Computed values

Co14IrPt (space group P4/mmm) / r²SCAN / states at the Fermi level 0.75 per eV per atom
SrNi2Zn (space group R-3m) / r²SCAN / field gradient Vzz (Sr) -9.38 ×10²¹ V/m² / field gradient's asymmetry (Sr) 0.00 / quadrupole coupling size (Sr) 69.2 MHz / highest NQR line (Sr) 11.5 MHz / field gradient Vzz (Ni) 2.94 ×10²¹ V/m² / field gradient's asymmetry (Ni) 0.00